DFT results

## trigonal ordered AlAs0.5Sb0.5 (11-20) (P3m1), 6.3 Å thin film
DFT-r2SCAN results
CBM depth below vacuum: 4.46 eV

## trigonal zinc tin arsenide (ZnSnAs2) (P3m1), (11-20) facet, 6.3 Å thin film
HSEsol results
CBM depth below vacuum: 5.06 eV

## Pt2PBr (R3m), sheet, 1 layer
PBE+rVV10L results
remark: doubtful
CBM depth below vacuum: 5.01 eV

## alumotantite (aluminum tantalate), (010) facet, 5.7 Å thin film
PBE0@PBE results
CBM depth below vacuum: 2.18 eV

## Al8 S3 Se1 Te4, free-standing 2D crystal
DFT-PBEsol results
remark: doubtful
CBM depth below vacuum: 3.89 eV

## antifluorite magnesium stannide (111) (Fm-3m), 11.7 Å thin film
DFT-PBEsol results
CBM depth below vacuum: 3.23 eV

## orthorhombic ordered Ge0.5Si0.5O2 (010) (Cmmm), 12.3 Å thin film
DFT-PBE results
CBM depth below vacuum: 5.49 eV

## beta-germanium nitride (0001), 7.8 Å thin film
PBE0@PBE results
CBM depth below vacuum: 4.67 eV

## WMoTe4 (Pmmn), sheet, 1 layer
rev-vdW-DF2 results
CBM depth below vacuum: 3.89 eV

## trigonal Ge1 N6 Si2 Zn3 (10-10) (P31m), 9.4 Å thin film
DFT-PBE results
CBM depth below vacuum: 4.43 eV

## 2H-tungsten ditelluride (P6_3/mmc), free-standing 2D crystal, 3 ML
rev-vdW-DF2 results
CBM depth below vacuum: 3.92 eV

## tetragonal gold(I) iodide (AuI) (P4_2/ncm), free-standing 2D crystal, 3 ML
DFT (LDA) results
CBM depth below vacuum: 3.63 eV

## trigonal In2 N1 P1 (11-20) (P3m1), 5.8 Å thin film
DFT-PBE results
CBM depth below vacuum: 4.62 eV

## monoclinic Nb1 O5 V1 (010) (Cm), 3.7 Å thin film
HSE03 results
CBM depth below vacuum: 4.26 eV

## monoclinic zinc metastannate (ZnSnO3) (C2/m), (001) facet, 11.8 Å thin film
HSE06@PBE results
CBM depth below vacuum: 5.90 eV

## NaGeI3 (P21/m), sheet, 2 layers
r2SCAN+rVV10 results
CBM depth below vacuum: 3.32 eV